Simulation summary

hydrolytic splitting of the B(OH)$_2$-OSi(OH)$_3$ cluster (borosilicate glass model) at its B-O linkage by H$_3$O⁺ in acidic aqueous solution, associative pathway, 6 additional explicit waters, etchant concentration 1 mol/L | r²SCAN-D4/SMD//B3LYP-D4 (remark: this method missed its lab check; the change with temperature is unreliable; probably too high, as the hydronium must stay beside the bond) | log10 of the Eyring rate constant per bond (s⁻¹) at 80 °C and 1 M etchant 4.4 | log10 of the Eyring rate constant per bond (s⁻¹) at 160 °C and 1 M etchant 4.0
oxidation in aqueous solution of the Si-Si bond in Si(OH)$_2$-Si on an edge of a ten-silicon-atom cage capped with H, mimicking a (100) face, by H$_2$O$_2$ together with HF, 3 extra waters included explicitly, relative to the preassociated etchant at 1 M, multistep oxidation path | r²SCAN-D4/SMD//B3LYP-D4 (remark: this method missed its lab check; the change with temperature is unreliable) | log10 of the per-bond transition state theory rate in s⁻¹ at 80 °C with 1 M preformed etchant complex 2.7
reaction of the HF$_2$⁻ anion with SiF$_3$–OSi(OH)$_3$ (model compound for SiO$_2$) that cleaves the Si–O linkage in water, associative pathway, 2 additional explicit waters, etchant concentration 1 mol/L | r²SCAN-D4/SMD//B3LYP-D4 (remark: this method missed its lab check; the change with temperature is unreliable) | log10 of the Eyring rate constant per bond (s⁻¹) at 80 °C and 1 M etchant 8.8
the aqueous cleavage of the Ge-Si bond of GeH2(SiH3)-SiH3 (a cluster model of SiGe) by F⁻, 4 further explicit waters, etchant at 1 mol/L, direct path with no adduct | PBE0-D3(BJ)/SMD//B3LYP-D4 (remark: this method missed its lab check; the change with temperature is unreliable; ωB97M-V's barriers for Ge and SiGe are far above those from measured etch rates) | log10 of the Eyring rate constant per bond (s⁻¹) at 80 °C and 1 M etchant -14.1
aqueous cleavage of the Si-N bond of SiCl(OH)2-NHSiH3 (a cluster model of nitride with leftover Cl) by OH⁻ with N(CH3)4⁺, microsolvated by 3 additional H2O, c(preassociated etchant) = 1 mol/L, associative path | ωB97M-V/C-PCM//B3LYP-D4 (remark: this method missed its lab check; the change with temperature is unreliable; ωB97M-V's Si-N barriers are far below those from measured etch rates) | log10 of the per-bond transition state theory rate in s⁻¹ at 80 °C with 1 M preformed etchant complex 1.6
oxidation of the Ge–Si bond in GeH(SiH$_3$)(OH)-SiH$_3$ (a cluster model of SiGe) by aqueous H$_2$O$_2$ in the presence of HF, 3 extra waters included explicitly, relative to the preassociated etchant at 1 M, multistep oxidation path | r²SCAN-D4/SMD//B3LYP-D4 (remark: this method missed its lab check; the change with temperature is unreliable; ωB97M-V's barriers for Ge and SiGe are far above those from measured etch rates) | log10 of the per-bond transition state theory rate in s⁻¹ at 80 °C with 1 M preformed etchant complex 2.4
aqueous cleavage of the Si-H bond of Si(CH3)3-H (a cluster model of hydrogen-rich SiC or SiCO) by HF, with 3 extra water molecules treated explicitly, 1 mol L⁻¹ etchant, direct pathway involving no adduct | PBE0-D3(BJ)/SMD//B3LYP-D4 (remark: this method missed its lab check; the change with temperature is unreliable) | log10 of the Eyring rate constant per bond (s⁻¹) at 80 °C and 1 M etchant -7.6
HCl-mediated Al–P bond scission in the AlP model cluster AlCl2(H2O)-PH2 in water, 3 more waters included explicitly, 1 mol dm⁻³ etchant with its components already associated, metal first takes up the new ligand | DLPNO-CCSD(T)/CBS//B3LYP-D4 plus ωB97M-V/SMD solvation (remark: this method missed its lab check; the change with temperature is unreliable; the metal has fewer neighbors than in many solids, so may react far more easily than its film; the metal may hold too few waters; ωB97M-V's barriers on metals are below measured ones) | log10 of the per-bond transition state theory rate in s⁻¹ at 80 °C with 1 M preformed etchant complex 5.1